According to DFT-PBEsol, the (010) β-NaFeO2-type GeN2Zn surface (d_slab = 6.4 Å) has a mean distance to the nearest neighbour of 1.843 Å, a distance between the film's outermost nuclei of 5.189 Å and a shortest distance between two atoms of 1.762 Å. At the DFT-PBEsol level, a sheet of S4Se4SnTi2V shows a mean distance to the nearest neighbour of 2.449 Å, a height between the outermost atoms of 3.184 Å, a lattice constant a of 7.008 Å, a lattice constant b of 12.01 Å, a mean distance from Sn to its 6 nearest neighbours of 2.623 Å and a mean distance from V to its 6 nearest neighbours of 2.463 Å. At the DFT-PBE level, the (100) Al3Ga2InSb6 surface (No. 5) (d_slab = 13.3 Å) shows a mean distance to the nearest neighbour of 2.698 Å, a distance between the film's outermost nuclei of 11.99 Å and a shortest distance between two atoms of 2.669 Å. According to DFT-PBEsol, the (110) HfS4Sn surface (No. 74) (d_slab = 10.3 Å) has a mean distance to the nearest neighbour of 2.447 Å, a distance between the film's outermost nuclei of 8.587 Å and a shortest distance between two atoms of 2.392 Å. According to DFT-PBEsol, a sheet of Ga6Te4SeS has a mean distance to the nearest neighbour of 2.484 Å, a height between the outermost atoms of 5.512 Å, a lattice constant a of 3.944 Å, a lattice constant b of 22.86 Å, a mean distance from Se to its 3 nearest neighbours of 2.498 Å and a mean distance from S to its 3 nearest neighbours of 2.388 Å. At the DFT-PBEsol level, the (100) NZr2 surface (No. 136) (d_slab = 10.7 Å) shows a mean distance to the nearest neighbour of 2.222 Å, a distance between the film's outermost nuclei of 9.667 Å and a shortest distance between two atoms of 2.127 Å. According to DFT-PBEsol, the (11-20) ilmenite-type KO3Sb surface (d_slab = 8.1 Å) has a mean distance to the nearest neighbour of 2.091 Å, a distance between the film's outermost nuclei of 8.063 Å and a shortest distance between two atoms of 1.860 Å. According to DFT-PBEsol, the (001) rock-salt EuO surface (d_slab = 9.9 Å) has a mean distance to the nearest neighbour of 2.396 Å, a distance between the film's outermost nuclei of 7.444 Å and a shortest distance between two atoms of 2.389 Å. At the DFT-r2SCAN level, the (11-20) AgAl3Cu surface (No. 156) (d_slab = 6.3 Å) shows a mean distance to the nearest neighbour of 2.533 Å, a distance between the film's outermost nuclei of 4.634 Å and a shortest distance between two atoms of 2.455 Å. At the DFT-r2SCAN level, the (110) surface of YHg (Pm-3m) (10.4 Å film) shows a mean distance to the nearest neighbour of 3.172 Å, a distance between the film's outermost nuclei of 7.840 Å and a shortest distance between two atoms of 3.168 Å. According to DFT-PBEsol, the (111) Pd surface (d_slab = 4.5 Å) has a mean distance to the nearest neighbour of 2.744 Å, a distance between the film's outermost nuclei of 2.255 Å and a shortest distance between two atoms of 2.744 Å. At the r2SCAN+D3(BJ) level, a sheet of 1T-VS2 (P-3m1) (1 layer) shows a mean distance to the nearest neighbour of 2.339 Å, a height between the outermost atoms of 2.901 Å and a lattice constant a of 3.178 Å.